Calculated properties

Crystal	System	Functional	Remark	Result
α-cristobalite SiO2(101) with 4.9 single silanols per nm²	reaction O-Sn(NMe2)3* + N2H4 → O-Sn(NMe2)2(NHNH2)* + HNMe2 (co-reactant's ligand exchange; following O-H* + Sn(NMe2)4 → O-Sn(NMe2)3* + HNMe2; the grafted Sn is bonded to one O of the surface), 1.63 nm² cell	HSE06-D3(BJ)//r2SCAN+rVV10	-	calculated band gap of the thin slab before the reaction step (surface states included) 4.55 eV; highest occupied orbital energy E_HOMO of the unreacted slab (vacuum level at zero) -5.78 eV; vacuum-aligned lowest empty level of the slab before the surface reaction -1.24 eV; calculated electronic gap of the thin slab model with its surface states following the reaction and release of any volatile product 4.51 eV; E_HOMO (slab, vs. vacuum, after reaction, any gas product removed) -6.06 eV; vacuum-referenced LUMO level of the slab after the step and desorption of any gaseous product -1.55 eV
Si0.5Ge0.5(100), with OH on each dimer's Si and H on its Ge, on alternate sides of the row	etch step (*Ge)2(*GeH)Si(OH) + HF(g) + HF(g) → (*Ge)(*GeH)SiF(OH) + *GeH + HF(g) (HF breaking the Si-Ge back bond, with a second HF as the proton's relay), at the Si that starts bonded to O at 1.66, Ge at 2.39, Ge at 2.39 and Ge at 2.46 Å, whose 2.39 Å bond breaks, 1.22 nm² cell	HSE06-D3(BJ)//r2SCAN+rVV10	its k-points omit Γ, so the gap may be too wide; one random arrangement of the alloy	calculated initial thin-slab band gap including surface states 1.89 eV; slab valence band maximum (VBM) including surface states, relative to vacuum, before reaction -4.99 eV; LUMO level of the slab before the etch step (E_vac = 0) -3.10 eV; calculated E_LUMO − E_HOMO of the reacted thin slab (surface states counted, any gas product removed) 2.03 eV; highest occupied eigenvalue of the reacted slab, referenced to the vacuum level, with no gas-phase products present -5.17 eV; E_LUMO − E_vac of the slab (after the step, any gaseous product desorbed) -3.14 eV
clean InP(110)	reaction In(CH3)3(g) → In(CH3)2* + CH3* (dissociative adsorption; In(CH3)2 goes to the P atom and CH3 to the In atom) at two top atoms that face each other across a trough (bare In and bare P), 1.47 nm² cell	HSE06-D3(BJ)//r2SCAN+rVV10	its k-points omit Γ, so the gap may be too wide; the saddle covers only a later part of the step; the saddle may be that of another motion	calculated gap between the highest occupied and lowest unoccupied levels of the thin slab at the transition state (surface states included) 2.26 eV
H-terminated Si(001)-(2×1) under −1.5% biaxial strain	neutral In atom on Si's site, lateral cell size 2.29 nm²	HSE06-D3(BJ)//r2SCAN+rVV10	its electronic state is in doubt; its k-points omit Γ, so the gap may be too wide	calculated surface-state-inclusive slab gap, In in the 6th atomic layer 0.37 eV; highest occupied level of the slab (with In in the sixth atomic layer, relative to vacuum) -5.10 eV; lowest unoccupied level of the slab (with In in the sixth atomic layer, relative to vacuum) -4.73 eV; calculated gap of the thin slab with its surface states (with In in the ninth atomic layer) 0.29 eV; highest occupied level of the slab (with In in the ninth atomic layer, relative to vacuum) -5.05 eV; lowest unoccupied level of the slab (with In in the ninth atomic layer, relative to vacuum) -4.76 eV
H-terminated Ge(111) (one H per surface Ge atom)	etch step (*Ge)3Ge(NH2) + H2O(g) → (*Ge)2Ge(NH2)(OH) + *GeH (H2O breaking the Ge-Ge back bond), 1.25 nm² slab model	HSE06-D3(BJ)//r2SCAN+rVV10	its k-points omit Γ, so the gap may be too wide	calculated initial thin-slab band gap including surface states 1.82 eV; slab valence band maximum (VBM) including surface states, relative to vacuum, before reaction -4.76 eV; LUMO level of the slab before the etch step (E_vac = 0) -2.95 eV; calculated gap between the highest occupied and lowest unoccupied levels of the thin slab at the TS, including surface states 1.75 eV; calculated Eg of the thin slab with adsorbed products, surface states included 1.88 eV
amorphous Si2N2O with 1.7 NH2, 3.4 OH and 3.4 NH per nm²	etch step (*NH)2(*O)Si(OH) + H2O(g) → (*NH)(*O)Si(OH)2 + *NH2 (H2O breaking the Si-N back bond, with a neighbouring group of the surface as the proton's relay), at the Si that starts bonded to O at 1.62, O at 1.66, N at 1.70 and N at 1.73 Å, whose 1.73 Å bond breaks, 1.18 nm² cell	HSE06-D3(BJ)//r2SCAN+rVV10	its edge-sharing tetrahedra may be unusually reactive; one patch of a glass that a learned potential made; one site of one small amorphous model; the surface is metastable, as it has a lower form	calculated Eg of the thin slab with adsorbed products, surface states included 5.23 eV
H/Si(100)-(2×1) with one H at each end of every dimer	reaction Si-H* + GeBr4 → Si-GeBr3* + HBr (ligand exchange on a hydrogen-ended surface), lateral cell size 1.18 nm²	r2SCAN+rVV10	its k-points omit Γ, so the gap may be too wide	calculated band gap of the thin slab before the reaction step (surface states included) 1.69 eV; calculated gap between the highest occupied and lowest unoccupied levels of the thin slab at the transition state (surface states included) 0.96 eV; calculated electronic gap of the thin slab model with its surface states following the reaction and release of any volatile product 1.67 eV
4H-SiC(0001), with one H on each top Si atom	etch step (*C)Si(OH)3 + H2O(g) + H2O(g) → *CH + H2O(g) + Si(OH)4(g) (H2O breaking the last Si-C back bond, with a second H2O as the proton's relay; once the site has reacted with 2 H2O), 0.98 nm² cell	HSE06-D3(BJ)//r2SCAN+rVV10	on the hexagonally stacked one of this polytype's two terraces	calculated initial thin-slab band gap including surface states 3.42 eV; slab valence band maximum (VBM) including surface states, relative to vacuum, before reaction -6.05 eV; LUMO level of the slab before the etch step (E_vac = 0) -2.63 eV
hydroxylated monoclinic ZrO2(-111) surface bearing 4.5 bridging OH per nm²	reaction O-H* + Zr(OtBu)4 → O-Zr(OtBu)3* + tBuOH (first ligand exchange), lateral cell size 1.33 nm²	HSE06-D3(BJ)//r2SCAN+rVV10	-	calculated band gap of the thin slab before the reaction step (surface states included) 5.54 eV; highest occupied orbital energy E_HOMO of the unreacted slab (vacuum level at zero) -7.23 eV; vacuum-aligned lowest empty level of the slab before the surface reaction -1.69 eV; calculated gap between the highest occupied and lowest unoccupied levels of the thin slab at the transition state (surface states included) 5.41 eV; calculated electronic gap of the thin slab model with its surface states following the reaction and release of any volatile product 5.47 eV; E_HOMO (slab, vs. vacuum, after reaction, any gas product removed) -6.39 eV
GaN(10-10) facet whose top Ga atoms each carry one NH2 and whose top N atoms each carry one H	etch step *Ga + *NH2 + HCl(g) + H2O(g) → *Ga-Cl + H2O(g) + NH3(g) (HCl turning NH2 into NH3, with H2O as the proton's relay), 0.99 nm² slab model	HSE06-D3(BJ)//r2SCAN+rVV10	-	calculated initial thin-slab band gap including surface states 3.57 eV; slab valence band maximum (VBM) including surface states, relative to vacuum, before reaction -5.73 eV; LUMO level of the slab before the etch step (E_vac = 0) -2.15 eV; calculated E_LUMO − E_HOMO of the reacted thin slab (surface states counted, any gas product removed) 3.58 eV; highest occupied eigenvalue of the reacted slab, referenced to the vacuum level, with no gas-phase products present -6.15 eV; E_LUMO − E_vac of the slab (after the step, any gaseous product desorbed) -2.57 eV
adsorbate-free AlN(10-10)	reaction PH3(g) → PH2* + H* (dissociative adsorption; PH2 goes to the Al atom and H to the N atom) at two bonded surface atoms (bare Al and bare N), lateral cell size 1.23 nm²	HSE06-D3(BJ)//r2SCAN+rVV10	its k-points omit Γ, so the gap may be too wide	calculated band gap of the thin slab before the reaction step (surface states included) 4.16 eV; highest occupied orbital energy E_HOMO of the unreacted slab (vacuum level at zero) -6.33 eV; vacuum-aligned lowest empty level of the slab before the surface reaction -2.16 eV; calculated gap between the highest occupied and lowest unoccupied levels of the thin slab at the transition state (surface states included) 3.85 eV; calculated thin-slab Eg including surface states in the adsorbed-product state 3.78 eV
hydroxylated m-HfO2(-111) (2.3 terminal OH nm⁻², 2.3 bridging OH nm⁻²)	reaction O-H* + TaF5 → O-TaF4* + HF (first ligand exchange), lateral cell size 1.31 nm²	HSE06-D3(BJ)//r2SCAN+rVV10	-	calculated band gap of the thin slab before the reaction step (surface states included) 5.93 eV; highest occupied orbital energy E_HOMO of the unreacted slab (vacuum level at zero) -7.76 eV; vacuum-aligned lowest empty level of the slab before the surface reaction -1.83 eV; calculated electronic gap of the thin slab model with its surface states following the reaction and release of any volatile product 5.74 eV; E_HOMO (slab, vs. vacuum, after reaction, any gas product removed) -8.36 eV; vacuum-referenced LUMO level of the slab after the step and desorption of any gaseous product -2.62 eV
amorphous InGaZnO4 with 6.9 OH per nm²	reaction O-H* + InEt3 → O-InEt2* + C2H6 (first ligand exchange), 1.16 nm² cell	HSE06-D3(BJ)//r2SCAN+rVV10	one patch of a glass that a learned potential made	calculated band gap of the thin slab before the reaction step (surface states included) 3.01 eV; highest occupied orbital energy E_HOMO of the unreacted slab (vacuum level at zero) -6.69 eV; vacuum-aligned lowest empty level of the slab before the surface reaction -3.68 eV; calculated gap between the highest occupied and lowest unoccupied levels of the thin slab at the transition state (surface states included) 2.62 eV; calculated electronic gap of the thin slab model with its surface states following the reaction and release of any volatile product 2.72 eV; E_HOMO (slab, vs. vacuum, after reaction, any gas product removed) -6.25 eV
H-covered Si(110)	neutral Ga atom on Si's site, 1.25 nm² cell	HSE06-D3(BJ)//r2SCAN+rVV10	its electronic state is in doubt; its k-points omit Γ, so the gap may be too wide	calculated gap of the thin slab with its surface states (with Ga in the third atomic layer) 0.12 eV; highest occupied level of the slab (with Ga in the third atomic layer, relative to vacuum) -5.29 eV; lowest unoccupied level of the slab (with Ga in the third atomic layer, relative to vacuum) -5.17 eV; calculated gap of the thin slab with its surface states (with Ga in the fourth atomic layer) 0.12 eV; highest occupied level of the slab (with Ga in the fourth atomic layer, relative to vacuum) -5.20 eV; lowest unoccupied level of the slab (with Ga in the fourth atomic layer, relative to vacuum) -5.08 eV
(0001) surface of α-Al2O3, hydroxylated with 15.3 bridging OH per nm²	reaction O-H* + O-AlH2(NEtMe2)* → (O)2AlH(NEtMe2)* + H2 (later ligand exchange; following O-H* + AlH3(NEtMe2) → O-AlH2(NEtMe2)* + H2; the grafted Al is bonded to one O and one OH of the surface), lateral cell size 1.37 nm²	HSE06-D3(BJ)//r2SCAN+rVV10	the product probably has a lower form	calculated electronic gap of the thin slab model with its surface states following the reaction and release of any volatile product 5.45 eV; E_HOMO (slab, vs. vacuum, after reaction, any gas product removed) -6.05 eV; vacuum-referenced LUMO level of the slab after the step and desorption of any gaseous product -0.60 eV
β-Si3N4(0001) with 6.0 × 10¹⁴ NH2/cm² and 6.0 × 10¹⁴ NH/cm²	etch step (*N)TiF3 + HCl(g) → *NH + TiClF3(g) (HCl breaking the last Ti-N back bond; once the site has reacted with 2 HF; Ti in place of the reacting Si atom; the site also has a dative bond to *NH; the site also has a dative bond to *NH2), 1.50 nm² slab model	HSE06-D3(BJ)//r2SCAN+rVV10	the reference surface relaxed to a lower form	calculated initial thin-slab band gap including surface states 3.70 eV; slab valence band maximum (VBM) including surface states, relative to vacuum, before reaction -5.42 eV; LUMO level of the slab before the etch step (E_vac = 0) -1.73 eV; calculated gap between the highest occupied and lowest unoccupied levels of the thin slab at the TS, including surface states 2.29 eV; calculated E_LUMO − E_HOMO of the reacted thin slab (surface states counted, any gas product removed) 4.14 eV; highest occupied eigenvalue of the reacted slab, referenced to the vacuum level, with no gas-phase products present -4.87 eV
clean AlAs(001) with the β form of the centred (4×4) reconstruction	reaction GaCl(g) → GaCl* (adsorption of a growth species), lateral cell size 1.28 nm²	HSE06-D3(BJ)//r2SCAN+rVV10	a bond of the slab itself opens; its k-points omit Γ, so the gap may be too wide	calculated slab gap (with surface states) before adsorption 1.64 eV; E_HOMO − E_vac of the slab before adsorption -5.56 eV; lowest unoccupied level of the slab before adsorption, relative to vacuum -3.92 eV; calculated slab band gap after adsorption 1.14 eV; top of the occupied states of the slab with the molecule adsorbed, relative to vacuum -5.58 eV; LUMO of the slab with the adsorbed molecule vs. vacuum -4.44 eV